DFT results

Q: What does PBEsol give for the band of the O-H stretch of weakly hydrogen-bonded OH bonded to two Al (the lower in wavenumber of 2 such; one mode per cell) at the reacting site after the step O-H* + SiMe2(NMe2)2 → O-SiMe2(NMe2)* + HNMe2 on hydroxylated α-Al2O3(0001) surface with 15.3 bridging OH groups per nm² (1.4 nm² cell) (remark: such values missed their lab check in r2SCAN+rVV10; the product may have lower forms)?
A: The harmonic wavenumber is 3723 cm-1.

Task: estimate the DD-RSH-CAM result for a sulfur-on-selenium substitution (S_{Se}) in 2H-molybdenum diselenide [P63/mmc, hexagonal].
Answer: only stable charge 0.00 e

Task: estimate the HSE06 + Boltzmann transport with a constant relaxation time result for Sr2N [R-3m] (r2SCAN structure) (remark: the same calculation in r2SCAN missed its lab check on Hall coefficients for a constant mean free path; without dispersion, so weakly bound layers or chains may lie too far apart; so anisotropic that a polycrystal's value can lie far from the mean).
Answer: ordinary weak-field Hall coefficient at 295 K (negative if electron-like) (field along a) -7.74 ×10⁻¹⁰ m³/C, ordinary weak-field Hall coefficient at 295 K (negative if electron-like) (field along c) -5.75 ×10⁻¹⁰ m³/C and ordinary weak-field Hall coefficient at 295 K (negative if electron-like) (averaged over directions) -7.08 ×10⁻¹⁰ m³/C

Q: What does vdW-DF2 give for HNEtMe adsorbed on bare Rh(111) (coverage 1.01 per nm², intact) (remark: the same calculation in r2SCAN+rVV10 missed its lab check)?
A: The adsorption energy (negative if bound) is -1.07 eV.

Q: What does r2SCAN+rVV10//rev-vdW-DF2 give for a (310)-oriented surface of CuAl2 (copper dialuminide) [I4/mcm, tetragonal] (outer planes as cut: Al/Al/Al/Al at depths of 0.0/0.1/1.3/1.4 Å, axes: 6.0 × 6.0 × 4.9 Å) (remark: not checked against measurements)?
A: The work function is 4.02 eV.

Task: estimate the rev-vdW-DF2//r2SCAN+rVV10 result for the reaction O-HfCl3* + H2O → O-HfCl2(OH)* + HCl (co-reactant's ligand exchange; following O-H* + HfCl4 → O-HfCl3* + HCl; the grafted Hf is bonded to two O and one OH of the surface) on hydroxylated monoclinic ZrO2(-111) surface with a bridging OH density of 4.5 nm⁻² (1.33 nm² cell) (remark: not checked against measurements).
Answer: adsorption energy before reaction (negative if bound) -1.25 eV, reaction energy (from the separated reactants to the separated products) 0.41 eV and reaction energy (from the separated reactants to the separated products, at the best site found) 0.08 eV

Task: estimate the harmonic transition-state theory on optB88-vdW//rev-vdW-DF2 result for CHCC(C)CC* → CCCC* + CHC* on Ru(10-11) (remark: the same calculation in rev-vdW-DF2 missed its lab check on barriers).
Answer: log10 of the forward rate constant in s⁻¹ (200 °C) 3.4, log10 of the forward rate constant in s⁻¹ (300 °C) 5.2, log10 of the forward rate constant in s⁻¹ (400 °C) 6.4 and log10 of the backward rate constant in s⁻¹ (300 °C, per site at unit coverages) 1.6

Q: What does HSE06 give for Cl occupying the oxygen site in amorphous 1:3:2 In-Ga-Zn oxide (mean over sites, Fermi level at the conduction band minimum, against ½Cl2 and ½O2) (remark: a learned potential made the glass; not checked against measurements)?
A: The formation energy (charge +1) is 2.56 eV.